Computed values

At the r²SCAN+SOC level, Mg substituting for Nb in Nb2GaC MAX phase [P63/mmc] (1 in 16) shows a near-Fermi-level density of states (DOS, window half-width ≈ 0.4 eV) of 0.363 states/eV per atom.
At the AM05 level, the Ni_Al defect (13-fold site) in Ti6Ir7Al16 [Fm-3m] (1/16 substitution) shows a near-Fermi-level density of states (DOS, window half-width ≈ 0.4 eV) of 0.619 states/eV per atom.